DFT results

## I adatom on Ru(0001) precovered with 4.9 I atoms per nm², simulation cell of 1.02 nm² in the surface plane
r2SCAN+rVV10//rev-vdW-DF2 results
remark: the same calculation in rev-vdW-DF2 missed its lab check on clean surfaces
adsorption energy (negative if bound): -2.74 eV
change in adsorption energy from the clean surface (positive if weaker): 1.16 eV

## Zn(C₂H₅)₂ on C₂H₅/Ir(111) at a precoverage of 4.8 C₂H₅/nm², simulation cell of 1.03 nm² in the surface plane
optB88-vdW//rev-vdW-DF2 results
remark: the same calculation in rev-vdW-DF2 missed its lab check on clean surfaces; it may split as it lands
adsorption energy (negative if bound): -0.74 eV

## PH₃ on GaN(0001) with 0.75 Cl per top Ga atom, intact molecule, surface coverage 0.95 nm^-2
RPBE-D3//r2SCAN+rVV10 results
remark: not checked against measurements; the slab has an unscreened polarization field; at best metastable, as a reacted form is lower in r2SCAN+rVV10; a bond of the surface opens
adsorption energy (negative if bound): -0.38 eV

## SiH3CH3 adsorbed on Ni/Si-terminated NiSi(111) precovered with 6.9 Cl per nm², 1.16 nm² cell
r2SCAN+rVV10//rev-vdW-DF2 results
remark: the same calculation in rev-vdW-DF2 missed its lab check on clean surfaces
adsorption energy (negative if bound): -0.49 eV

## clean monoclinic HfO₂(001) substrate after SF₆ adsorption, intact molecule, surface coverage 0.95 nm^-2
ωB97M-V//r2SCAN+rVV10 results
remark: not checked against measurements; the surface is metastable, as it has a lower form
adsorption energy (negative if bound): -0.43 eV